Si(100)-(2×1) surface with one OH and one H per dimer, all OH on one side of the row, against amorphous SiO2 with an OH density of 4.1 per nm², initial uptake of methoxo(methyl)bis(methylcyclopentadienyl)hafnium with no inhibitor, precursor partial pressure 10 Pa
functional: transition-state theory on HSE06-D3(BJ)//r²SCAN+rVV10 (no better than guessing on published processes)
remark: r2SCAN+rVV10 missed its lab check on sticking probabilities; first steps on ideal surfaces, not a film's selectivity; one patch of a glass that a learned potential made; the reference surface relaxed to a lower form; the slab has a lower form; this approach missed its lab check on selectivity
log10 of the uptake rate on hydroxylated Si over that on SiO2 (150 °C): -1.2
log10 of the uptake rate on hydroxylated Si over that on SiO2 (250 °C): -2.2
log10 of the uptake rate on hydroxylated Si over that on SiO2 (350 °C): -2.2